{"formula": "thiophene adsorbed on amorphous SiO2 with 4.1 Si-CH3 per nm²", "case": "adsorbed as the whole molecule, 0.69 per square nanometre", "xc": "rev-vdW-DF2//r2SCAN+rVV10", "remark": "not checked against measurements; one small patch, and a learned potential made the glass", "adsorption energy, defined as E(adsorbate/surface) − E(surface) − E(free adsorbate) [eV]": -0.52}
{"formula": "Pt(MeCp)(CH3)3 adsorbed on Si-terminated PtSi(011) (axes b < a < c)", "xc": "RPBE//rev-vdW-DF2", "remark": "the same calculation in rev-vdW-DF2 missed its lab check", "energy of adsorption (negative = exothermic) [eV]": 0.07, "formation energy relative to Pt(s), CH₄(g) and H₂(g) [eV]": 10.81}
{"formula": "OsCp2 adsorbed on hydroxylated α-Al2O3(0001), with 15.3 bridging OH per nm²", "case": "adsorbed as the whole molecule, 0.73 per square nanometre", "xc": "rev-vdW-DF2//r2SCAN+rVV10", "remark": "not checked against measurements", "adsorption energy, defined as E(adsorbate/surface) − E(surface) − E(free adsorbate) [eV]": -0.72}
{"formula": "SiHMe3 adsorbed on Si(100)-(2×1), with one OH and one H on each dimer, and every OH on the same side of the row", "case": "adsorbed as the whole molecule, 0.85 per square nanometre", "xc": "RPBE-D3//r2SCAN+rVV10", "remark": "not checked against measurements", "adsorption energy, defined as E(adsorbate/surface) − E(surface) − E(free adsorbate) [eV]": -0.39}
{"formula": "acetic acid adsorbed on bare NiAl(110)", "case": "coverage 1.08 per nm², intact", "xc": "rev-vdW-DF2", "remark": "the same calculation in r2SCAN+rVV10 missed its lab check; at best metastable, as a reacted form is lower in r2SCAN+rVV10", "adsorption energy, defined as E(adsorbate/surface) − E(surface) − E(free adsorbate) [eV]": -0.85}
{"formula": "N-precovered Ru(0001) (5.9 N per nm²) with adsorbed HCN", "case": "1.02 nm² surface supercell", "xc": "optB88-vdW//rev-vdW-DF2", "remark": "the same calculation in rev-vdW-DF2 missed its lab check on clean surfaces", "energy of adsorption (negative = exothermic) [eV]": -1.06, "ΔΔE_ads vs. clean surface (positive = weaker binding) [eV]": 0.80}
{"formula": "HCl adsorbed on fluorinated monoclinic ZrO2(-111), with 18.0 F per nm²", "case": "coverage 0.75 per nm², intact", "xc": "RPBE-D3//r2SCAN+rVV10", "remark": "not checked against measurements; the surface is metastable, as it has a lower form; a bond of the surface opens", "adsorption energy, defined as E(adsorbate/surface) − E(surface) − E(free adsorbate) [eV]": -0.18}
{"formula": "SiF₄ on clean amorphous InGaZnO₄", "case": "adsorbed as the whole molecule, 0.86 per square nanometre", "xc": "rev-vdW-DF2//r2SCAN+rVV10", "remark": "not checked against measurements; one small patch, and a learned potential made the glass", "adsorption energy, defined as E(adsorbate/surface) − E(surface) − E(free adsorbate) [eV]": -1.41}
{"formula": "HF adsorbed on monolayer MoS₂ (freestanding)", "case": "adsorbed as the whole molecule, 0.72 per square nanometre", "xc": "RPA@PBEsol//r2SCAN+rVV10", "remark": "not checked against measurements", "adsorption energy, defined as E(adsorbate/surface) − E(surface) − E(free adsorbate) [eV]": -0.07}
{"formula": "HfCp(NMe2)3 adsorbed on bare rutile TiO2(110)", "case": "coverage 0.87 per nm², intact", "xc": "HSE06-D3//r2SCAN+rVV10", "remark": "not checked against measurements; depends on the slab's thickness; at best metastable, as a reacted form is lower in r2SCAN+rVV10", "adsorption energy, defined as E(adsorbate/surface) − E(surface) − E(free adsorbate) [eV]": -1.57}
{"formula": "pyridine adsorbed on bare Si0.5Ge0.5(100), with buckled dimers (p(2×2))", "case": "adsorbed as the whole molecule, 0.82 per square nanometre", "xc": "r2SCAN+rVV10", "remark": "this method missed its lab check; one random arrangement of the alloy", "adsorption energy, defined as E(adsorbate/surface) − E(surface) − E(free adsorbate) [eV]": -1.95}
{"formula": "F-precovered Mo(110) (7.1 F per nm²) with adsorbed SiH₄", "case": "1.12 nm² surface supercell", "xc": "optB88-vdW//rev-vdW-DF2", "remark": "the same calculation in rev-vdW-DF2 missed its lab check on clean surfaces; the layer rearranges into a higher form than its reference, and a lower one may exist; an adsorbed state may be short-lived; it may split as it lands", "energy of adsorption (negative = exothermic) [eV]": -1.55, "ΔΔE_ads vs. clean surface (positive = weaker binding) [eV]": 0.72}